Simulation summary

At the SevenNet-l3i5 (machine-learned potential) level, Ir2PtPd [P4/mmm] shows a formation energy of 0.12 eV atom⁻¹. At the DFT-r2SCAN level, MgMn2C [R3m, rhombohedral] shows a volumetric mass density of 4.836 g/cm³, an avg. NN distance rNN of 2.206 Å, an a-axis lattice constant of 2.930 Å, a unit-cell edge length c of 20.25 Å and a mean bond length between the Mn site and its 3 nearest neighbours of 1.984 Å. According to PET-MAD-S 1.6 (machine-learned potential), ordered Ta0.5Nb0.5Si [R-3m, rhombohedral] has an elastic stiffness constant C44 of 122.9 GPa, a Poisson's ratio (Voigt–Reuss–Hill average) of 0.314, a longitudinal wave velocity of the polycrystalline aggregate of 5.429 km s⁻¹, a vt (polycrystal) of 2.828 km s⁻¹ and an elastic-constant Debye temperature TD of 368.4 K. At the MACE-MPA-0 (machine-learned potential) level, SrH4O2Br2 [C2/m, monoclinic] (remark: doubtful: it relaxed to a cell whose proportions differ from the given one's by over 8%) shows a formation energy of -1.58 eV atom⁻¹. Measurements on SrH4O2Br2 (phase not stated) find a formation enthalpy of -1330 kJ/mol, or -1.53 eV/atom (single crystal). According to DFT-r2SCAN, LuNbO4 (lutetium niobate) [I4_1/amd, tetragonal] has a strong optical absorption onset E_onset at 10 μm⁻¹ of 5.340 eV, a reflectivity at 589 nm of 12.72 %, an index of refraction at 589 nm of 2.109, a k at 589 nm of 0.000, an index of refraction at 193 nm of 2.359 and a k at 193 nm of 0.809. At the PET-OMat-S (machine-learned potential) level, K2ZnCl2Br2 [I4/mmm, tetragonal] shows a lowest zone-center optical phonon frequency (negative if imaginary) of 42.64 cm-1. At the DFT-HSE06 level, Sn6SiGe3 [Imm2] shows a mean density of states in a window of roughly ±0.2 eV centred on EF of 0.035 states/eV per atom. At the DFT-PBEsol level, SnHg3S4 [Pmm2] shows a volumetric mass density of 6.473 g/cm³, an avg. NN distance rNN of 2.576 Å, an a-axis lattice constant of 4.201 Å, a b-axis length of 8.649 Å and a unit-cell edge length c of 5.991 Å. At the DFT-r2SCAN level, Rh2O3(II)-type Fe2O3 [Pbcn] (+1% uniaxial strain along [100]) shows a total magnetic moment per atom of 2.00 μ_B/atom. In experiments on unstrained Fe2O3 (maghemite), the saturation moment per atom is 0.476 μB (powder). At the DFT-r2SCAN level, La6SbPO6 [Cm] shows a calculated Eg of 0.92 eV. According to DFT-PBEsol, Sr2Ca2Sb2Te [I4/mmm, tetragonal] has an electron effective mass m* of 0.09 m0. At the r2SCAN+D3(BJ) level, C5H5BrClN [Pca2_1, orthorhombic] shows an electron effective mass m* of 3.51 m0. At the DFT-PBEsol level, ordered Mg0.5Hg0.25Zn0.25S [Cm, monoclinic] shows a formation energy of -0.94 eV atom⁻¹. According to DFT-r2SCAN, Nb2Rh2In [I4/mmm, tetragonal] has a mean atomic volume of 16.8 Å³/atom. At the DFT-PBEsol level, Rb2SnSe2O8 [R-3m, rhombohedral] shows a formation energy of -1.23 eV atom⁻¹. At the TPSS level, body-centered cubic molybdenum shows a mean density of states in a window of roughly ±0.2 eV centred on EF of 0.606 states/eV per atom and a mean Fermi speed of 7.975 10⁵ m/s.